According to r2SCAN+rVV10, KZnUTe3 (P21/m, No. 11) has a mean atomic volume of 34.9 Å³ per atom.
At the r2SCAN meta-GGA level, RbCdClF2 (P4mm) shows a mean atomic volume of 22.6 Å³ per atom.
At the r2SCAN meta-GGA level, LaIr2Si2N (I4/mmm, No. 139) shows a mean atomic volume of 16.0 Å³ per atom.
At the r2SCAN meta-GGA level, TiPd2Zn (Fm-3m) shows a mean atomic volume of 14.7 Å³ per atom.
At the r2SCAN+U+rVV10 level, Ag2VCl6 (P21/c, No. 14) shows a mean atomic volume of 21.4 Å³ per atom.
At the r2SCAN meta-GGA level, BaYMg2Au4 (R-3m, No. 166) shows a mean atomic volume of 23.9 Å³ per atom.
At the r2SCAN meta-GGA level, La2Rh3Si (R-3m) shows a mean atomic volume of 18.5 Å³ per atom.
At the r2SCAN+rVV10 level, Cs3Pr2HoSe6 (C2/m, No. 12) shows a mean atomic volume of 33.7 Å³ per atom.
At the r2SCAN+rVV10 level, Sr2PtSbN (P4/mmm, No. 123) shows a mean atomic volume of 24.2 Å³ per atom.
At the r2SCAN meta-GGA level, YNiGa3 (I-4m2, No. 119) shows a mean atomic volume of 17.1 Å³ per atom.
At the r2SCAN+rVV10 level, K2ScNpTe4 (P2/m, No. 10) shows a mean atomic volume of 34.4 Å³ per atom.
At the r2SCAN meta-GGA level, Rb2K3TlF6 (C2/m) shows a mean atomic volume of 20.4 Å³ per atom.
At the r2SCAN meta-GGA level, NaNi4S2 (Cmmm, No. 65) shows a mean atomic volume of 14.3 Å³ per atom.
At the r2SCAN meta-GGA level, GdWN3 (P21/m) shows a mean atomic volume of 15.8 Å³ per atom.
At the r2SCAN meta-GGA level, Ti2Pd9In (P4/mmm, No. 123) shows a mean atomic volume of 15.2 Å³ per atom.
According to r2SCAN meta-GGA, Li5Cu(PO4)2 (Pm) has a mean atomic volume of 9.8 Å³ per atom.
At the r2SCAN meta-GGA level, Sr2Pd2Ga (C2/c, No. 15) shows a mean atomic volume of 24.0 Å³ per atom.
According to r2SCAN meta-GGA, NaCaAlSi2O7 (P21, No. 4) has a mean atomic volume of 12.2 Å³ per atom.
According to r2SCAN meta-GGA, LuOsH5 (Cmcm) has a mean atomic volume of 8.3 Å³ per atom.
At the r2SCAN+rVV10 level, K2PdBi2 (Cmcm, No. 63) shows a mean atomic volume of 33.3 Å³ per atom.
According to r2SCAN meta-GGA, Pd4Pt4Sn (I4/mmm, No. 139) has a mean atomic volume of 15.5 Å³ per atom.
According to r2SCAN meta-GGA, PbCu(CO3)2 (P-1, No. 2) has a mean atomic volume of 11.9 Å³ per atom.
According to r2SCAN+rVV10, C12H14CoLiN10O2 (C2/c, No. 15) has a mean atomic volume of 11.2 Å³ per atom.
At the r2SCAN+U level, CsLaCoO4 (P21/m, No. 11) shows a mean atomic volume of 19.8 Å³ per atom.